Ti(OH)2F-OTi(OH)3 cluster model of TiO2 at the intermediate of its aqueous Ti-O bond cleavage by HF with H3O⁺, 3 further explicit waters, etchant at 1 mol/L, its parts already together, a path on which the metal first binds the new group; at this point: with the bond whole and a new group other than water on the metal / ωB97M-V/SMD//B3LYP-D4 / Ti-O Wiberg bond order (bond to the leaving group): 0.77 / intrinsic atomic orbital charge on the central Ti: 1.58 e / intrinsic atomic orbital charge on the leaving O: -0.68 e
second transition state in the aqueous cleavage of the Ti-O bond of Ti(OSiH3)2(OH)-OSiH3 (a cluster model of a silicate of Ti) by HF with H3O⁺, 3 further explicit waters, etchant at 1 mol/L, its parts already together, a path on which the metal first binds the new group; at this point: H transfer / ωB97M-V/SMD//B3LYP-D4 / Ti-O Wiberg bond order (bond to the leaving group): 0.46 / intrinsic atomic orbital charge on the central Ti: 1.52 e / intrinsic atomic orbital charge on the leaving O: -0.90 e